Calculated properties

| formula | symmetry | method | net spin moment [μB per atom] |
|---|---|---|---|
| orthorhombic NbBa₂Li₃N₄ | Pnnm, #58 | HSE06 hybrid DFT | 0.00 |